Task: estimate the r2SCAN result for ScRu2 (P63/mmc) (remark: not checked against measurements).
Answer: specific Sharvin conductance, (0001) plane 0.927 ×10¹⁵ S/m², specific Sharvin conductance, (10-10) plane 0.581 ×10¹⁵ S/m², specific Sharvin conductance, (11-20) plane 0.602 ×10¹⁵ S/m², specific Sharvin conductance, (10-11) plane 0.709 ×10¹⁵ S/m² and ballistic conductance per area, mean over all planes 0.742 ×10¹⁵ S/m²

Task: estimate the LAK on r2SCAN geometries result for heavily doped Si (Fd-3m) with B substituting for 0.781% of the host atoms (3.9×10²⁰ cm⁻³) (periodic neutral impurities, r2SCAN lattice of the undoped host, spin-orbit coupling neglected) (remark: the same calculation in HSE06 missed its lab check).
Answer: calculated E_g(doped) − E_g(undoped), taken between host-like band edges -0.011 eV

Q: What does r2SCAN+rVV10 give for atomic H adsorbed on bare Ge(111), with adatoms and rest atoms (2×2) (coverage 0.60 per nm²) (remark: this method missed its lab check; the gap nearly closes, so it's sensitive to the cell and method)?
A: The E_ad (negative values indicate attraction to the surface) is -2.70 eV and the adsorption energy with respect to 1/2 H2(g) is -0.37 eV.

Q: What does r2SCAN+rVV10 give for MoCl5 adsorbed on a full inhibitor layer of methanethiol (bound by MeSH + OH* → CH3S* + H2O; 4.5 per nm²), less one molecule per cell, on amorphous Al2O3 with 7.2 OH per nm² (1.11 nm² cell) (remark: one patch of a glass that a learned potential made; the slab has a lower form)?
A: The d_min(Cl_molecule–H_surface) is 2.07 angstrom, the shortest distance from the molecule's Mo to an inhibitor's S is 2.43 angstrom, the vertical distance of the precursor's Mo above the undisturbed layer's highest heavy atom is 0.1 angstrom and the net molecular charge in the adsorbed state (Bader partitioning) is -0.41 e.

Task: estimate the HSE06 ΔSCF on r2SCAN+rVV10 geometries result for a Si atom (in a molecule with no bond to the surface; bonded to 3 H and N) of intact adsorbed SiH3(NiPr2) on a-SiO2 (4.1 OH/nm²) (areal coverage of 0.69 per square nanometer) (remark: not checked against measurements; one small patch, and a learned potential made the glass; the surface is metastable, as it has a lower form; at best metastable, as a reacted form is lower).
Answer: Si 2p3/2 core-level shift with respect to gaseous SiH3(NiPr2) (its Si bound to 3 H and N) 0.40 eV

Q: What does r2SCAN give for an In atom (neighbours O at 2.09, 2.10, 2.10, 2.12 and 2.15 Å; nearest metal Zn at 3.19 Å; 2.67 Å from the defect) at interstitial H (charge +1; as a hydroxyl; nearest metals Ga at 2.5 Å, In at 2.7 Å, In at 2.7 Å, In at 2.8 Å and Zn at 3.1 Å) in amorphous InGaZnO4 of low density (5.53 g/cm³) (remark: not checked against measurements; a learned potential made the glass; without the cell's charged background, about 0.2 eV higher per unit of positive charge; with the core hole its sign may differ)?
A: The initial-state In 1s core-level shift (CLS) from the mean In binding energy in the defect-free film is 0.02 eV and the initial-state ΔBE(In 1s) vs. the same atom without the defect is -0.25 eV.

Q: What does scalar-relativistic PBE0 give for an isolated pair of neutral C and Co atoms (lowest electronic state found, spin-unrestricted) (remark: unlike r2SCAN's)?
A: The twice the total spin projection (2S_z) at 0.2 Å is 1 and the twice the total spin projection (2S_z) at 0.35 Å is 1.

Q: What does r2SCAN give for LiNbO3 (R3c) (LiNbO3-type structure, in shear on (0001) along [-1100], other stresses relaxed)?
A: The strain energy at 18.9% shear strain is 76.3 meV per atom, the strain energy at 21% shear strain is 90.0 meV per atom and the strain energy at 24.5% shear strain is 112.6 meV per atom.

Q: What does PBEsol + dilute-defect thermodynamics give for the Ni self-interstitial in Al3Ni (Pnma) (remark: not checked against measurements)?
A: The low-T effective defect formation energy, E_f^eff, for the on-stoichiometry crystal is 1.18 eV.

Q: What does RPBE give for S segregated at the Σ5 (210)[001] symmetric tilt grain boundary in fcc Ir (1 solute atom per 0.83 nm²) (remark: the same calculation in r2SCAN missed its lab check)?
A: The E_seg at the most favorable segregation site, relative to a substitutional site in bulk Ir (negative if bound) is -1.79 eV.

Task: estimate the HSE06 ΔSCF on r2SCAN geometries result for a P atom occupying a N lattice site in beta-silicon nitride (charge 0, on the N site with 3 Si at 1.73 to 1.74 Å, atom: P with 3 Si at 2.09 to 2.10 Å, part of the defect) (remark: such values missed their lab check, which had only other elements).
Answer: P 2p BE shift referenced to the phosphorus-on-silicon defect with charge +1 -6.45 eV

Q: What does RPBE on rescaled rev-vdW-DF2 geometries give for H substituting for one Al atom at a depth of 4.4 Å in Al/Ir-terminated IrAl(110) (H sits at the side of the vacancy, whose formation is included) (remark: the same calculation in rev-vdW-DF2 missed its lab check on pure metals)?
A: The substitution energy (H taken from gaseous ½ H2, Al returned to solid Al) is 2.79 eV.